Calculated properties

LAK on r²SCAN geometries predicts that an O atom (bonded to 3 In and 1 Ga; 2.97 Å from the defect) at interstitial H (charge -1; as a hydroxyl; nearest metals Ga at 2.5 Å, Ga at 2.6 Å, Zn at 2.6 Å, In at 2.7 Å and Ga at 2.8 Å) in melt-quenched amorphous InGaZnO4 (quench rate 270 K/ps) (remark: such values missed their lab check; a learned potential made the glass; it may ionize in a larger cell; metals trap two of the electrons, and in HSE06 such forms are almost never as stable as charge +1; includes a lasting rearrangement of the glass) has a ¹⁷O QCC (C_Q) of -3.07 MHz.
r²SCAN+rVV10 gives RuO4 adsorbed on OH-terminated α-cristobalite SiO2(101) (single silanols, 4.9 OH/nm²) (1.63 nm² supercell) (remark: not checked against measurements) an adsorption energy of the intact molecule, negative when bound of -0.45 eV.